Within r²SCAN+rVV10, monoclinic Rb2Pu2ZrTe6 [C2/m] is found to have an enthalpy of formation of -1.31 eV per atom.